Calculated properties

Q: What does r2SCAN give for Li4MnVO8 [F-43m]?
A: The formation enthalpy is -2.05 eV atom⁻¹.